Simulation summary

formula & space group & system & method & remark & result \\
\hline
Fe4O5 & Cmcm & - & HSE12s & not the ground state & density of states within about 0.4 eV of the Fermi level 0.090 states/eV per atom; spin polarisation near the Fermi level -100 %; largest spin moment on one atom 4.223 μB \\
orthorhombic Y$_2$Pt & Pnma, #62 & (100) plane strained biaxially by -1% & r2SCAN meta-GGA & - & density of states within about 0.4 eV of the Fermi level 0.899 states/eV per atom; energy relative to the unstrained cell 1.932 meV/atom; mean in-plane stress, positive in tension -1.169 GPa \\
orthorhombic Ti$_2$Sb & Pnma, #62 & - & GGA-PBEsol & - & density of states within about 0.4 eV of the Fermi level 0.937 states/eV per atom \\
orthorhombic NiAg$_8$In$_5$ & Amm2, #38 & -1.5% (001) biaxial strain, out-of-plane dimension fixed & GGA-PBEsol & - & density of states within about 0.4 eV of the Fermi level 0.323 states/eV per atom; energy relative to the unstrained cell 5.997 meV/atom; mean in-plane stress, positive in tension -3.760 GPa \\
orthorhombic CdSiAs$_2$ & Ama2, #40 & - & r2SCAN meta-GGA & - & density of states within about 0.4 eV of the Fermi level 0.156 states/eV per atom \\
trigonal Ga$_2$Al$_4$N$_3$As$_3$ & P3m1, #156 & -1.6% [1-100] uniaxial strain & DFT-LDA & - & density of states within about 0.4 eV of the Fermi level 0.114 states/eV per atom \\
monoclinic Nb$_3$PtO$_8$ & Cm, #8 & - & OFR2 & - & density of states within about 0.4 eV of the Fermi level 0.355 states/eV per atom \\
orthorhombic NbPd$_6$Cu & Amm2, #38 & - & r2SCAN meta-GGA & - & density of states within about 0.4 eV of the Fermi level 0.694 states/eV per atom; energy relative to the P4/mmm order 6.323 meV/atom \\
orthorhombic Cu$_2$SnTe$_3$ & Cmc2$_1$, #36 & (001) plane strained biaxially by +1% & GGA-PBEsol & - & density of states within about 0.4 eV of the Fermi level 0.346 states/eV per atom; energy relative to the unstrained cell 1.404 meV/atom; mean in-plane stress, positive in tension 0.912 GPa \\
orthorhombic Y$_3$Pt$_3$Sn & Cmcm, #63 & - & GGA-PBEsol & - & density of states within about 0.4 eV of the Fermi level 0.644 states/eV per atom; shear modulus (Hill average) 24.35 GPa; Young's modulus (Hill average) 67.94 GPa; Poisson's ratio (Hill average) 0.395; longitudinal speed of sound in a polycrystal 3.640 km/s; transverse speed of sound in a polycrystal 1.517 km/s \\
monoclinic Mg$_3$Hg$_3$Se$_5$Te & C2/m, #12 & - & HSE06 hybrid DFT & - & density of states within about 0.4 eV of the Fermi level 0.167 states/eV per atom \\
monoclinic Nb$_3$Mo$_2$VC$_2$N$_4$ & Cm, #8 & - & r2SCAN meta-GGA & - & density of states within about 0.4 eV of the Fermi level 0.391 states/eV per atom \\
Mo$_2$Co$_3$Si Laves phase & - & using the Mn$_2$Co$_3$Si cell parameters & optB88-vdW & - & density of states within about 0.4 eV of the Fermi level 1.294 states/eV per atom \\
trigonal MnCo$_3$Ga$_2$ & P-3m1, #164 & external pressure of 3 GPa & GGA-PBEsol & - & density of states within about 0.4 eV of the Fermi level 0.650 states/eV per atom; spin polarisation near the Fermi level 42.57 %; largest spin moment on one atom 2.667 μB \\
monoclinic Ti$_2$ZrMoS$_8$ & P2/m, #10 & using the Ti$_2$ZrMoSe$_8$ cell parameters & r²SCAN+rVV10 & - & density of states within about 0.4 eV of the Fermi level 0.236 states/eV per atom; spin polarisation near the Fermi level 83.96 %; largest spin moment on one atom 1.577 μB \\
rhombohedral PtCoSi$_4$ & R-3m, #166 & - & GGA-PBEsol & - & density of states within about 0.4 eV of the Fermi level 0.224 states/eV per atom \\
tetragonal Ca$_3$Cu$_2$O$_4$Cl$_2$ & I4/mmm, #139 & +2% (100) biaxial strain, out-of-plane dimension fixed & DFT-LDA & - & density of states within about 0.4 eV of the Fermi level 0.153 states/eV per atom \\
cubic BiO$_2$ & - & - & GGA-PBEsol & - & density of states within about 0.4 eV of the Fermi level 0.564 states/eV per atom; energy relative to the rutile structure 55.42 meV/atom \\
monoclinic NpSi$_2$ & C2/c, #15 & - & r2SCAN meta-GGA & doubtful: the cell isn't fully relaxed & density of states within about 0.4 eV of the Fermi level 0.694 states/eV per atom; largest spin moment on one atom 3.731 μB \\
MnRu2Li & R-3m & at 9 GPa & TASK & - & density of states within about 0.4 eV of the Fermi level 0.879 states/eV per atom; largest spin moment on one atom 2.855 μB \\
orthorhombic Zr$_2$TiPd$_2$Si$_3$ & Cmc2$_1$, #36 & - & optPBE-vdW & - & density of states within about 0.4 eV of the Fermi level 0.510 states/eV per atom \\
Mo2Re2S7Se & P3m1 & at 1 GPa & r²SCAN+D3(BJ) & - & density of states within about 0.4 eV of the Fermi level 0.479 states/eV per atom \\
tetragonal MnPd$_4$CuGa$_2$ & P4/mmm, #123 & external pressure of 3 GPa & v2-sregTM & - & density of states within about 0.4 eV of the Fermi level 0.388 states/eV per atom; largest spin moment on one atom 3.782 μB \\
Sr3TiAl2O9 & P-3m1 & +3% uniaxial strain along [0001] & GGA-PBEsol & - & density of states within about 0.4 eV of the Fermi level 0.560 states/eV per atom; energy relative to the unstrained cell 7.381 meV/atom; uniaxial stress, positive in tension 7.187 GPa \\
tetragonal ZrNbPd$_{12}$Sb$_2$ & I4/mmm, #139 & [100] axis strained by +1.6%, remaining dimensions unchanged & GGA-PBEsol & - & density of states within about 0.4 eV of the Fermi level 0.499 states/eV per atom; energy relative to the unstrained cell 2.979 meV/atom; uniaxial stress, positive in tension 3.772 GPa \\
PdNi3 & Imm2 & no spin & r2SCAN meta-GGA & - & density of states within about 0.4 eV of the Fermi level 2.365 states/eV per atom \\
monoclinic Co$_2$Pt$_2$NiAl & C2/m, #12 & ↑↑ spin arrangement & GGA-PBEsol & - & density of states within about 0.4 eV of the Fermi level 1.089 states/eV per atom; spin polarisation near the Fermi level -51.03 %; largest spin moment on one atom 1.520 μB \\
orthorhombic AuSnBi & Fddd, #70 & - & DFT-LDA & - & density of states within about 0.4 eV of the Fermi level 0.400 states/eV per atom \\
orthorhombic VNiSb & Pnma, #62 & using the VNiAs cell parameters & r2SCAN meta-GGA & - & density of states within about 0.4 eV of the Fermi level 0.581 states/eV per atom \\
trigonal CaMg$_2$Hf$_9$P$_3$ & P-3m1, #164 & - & GGA-PBEsol & - & density of states within about 0.4 eV of the Fermi level 0.673 states/eV per atom \\
FePd2 & Pnma & - & optB88-vdW & - & density of states within about 0.4 eV of the Fermi level 0.841 states/eV per atom; spin polarisation near the Fermi level -60.80 %; largest spin moment on one atom 3.064 μB \\
orthorhombic MoNbS$_4$ & Pmma, #51 & - & r²SCAN+D3(BJ) & - & density of states within about 0.4 eV of the Fermi level 0.485 states/eV per atom; energy relative to the Pmmn order 1.009 meV/atom \\